First-principles data

Compound; Symmetry; System; Functional; Density of electronic states g(E) within roughly 0.4 eV on either side of the Fermi level [states/eV per atom]
rhombohedral Y₃ZrO; R3̄m, rhombohedral; -; r2SCAN meta-GGA; 1.129
rhombohedral Sr₃BiO₆; R3̄, rhombohedral; tin at the bismuth position, 1 out of 4; r2SCAN meta-GGA; 1.154
tetragonal La₂Y₂O; P4/mmm, tetragonal; neutral vacant oxygen site, periodic cell with 30 atoms; HSE03; 0.888
La2SnGe2; P4/mbm; Al substituting for Sn, 1 in 6; DFT (PBEsol); 0.464